First-principles data

Mo3La2O12 (#15) by r2SCAN+U → D_calc 4.87 g/cm³, signed distance to the hull of all other phases (positive above) -6 meV atom⁻¹; vs experiment: density = 4.77 g/cm³ (289 K)
chalcopyrite GaAgTe2 by HSE06+D3 → magnetization M 0.00 μB per atom
C54 TiSi2 (Fddd), (001) surface by r2SCAN meta-GGA → specific surface energy 2.00 J/m2
VNiO4 (#63) by r2SCAN meta-GGA → mean atomic volume 11.0 Å³/atom